DFT results

## Ag2GeTe4Zn (I-4, tetragonal)
HSE results
Young modulus: 45.9 GPa
modulus of rigidity: 17 GPa
bulk modulus B: 43 GPa
universal elastic anisotropy index A^U: 0.77

## pyrochlore Lu2O7V2 (Fd-3m, cubic)
r2SCAN+U results
Young modulus: 263 GPa

## CdZnGe2P4 (I-4)
HSE results
Young modulus: 115.3 GPa
modulus of rigidity: 46 GPa
bulk modulus B: 79 GPa
universal elastic anisotropy index A^U: 0.51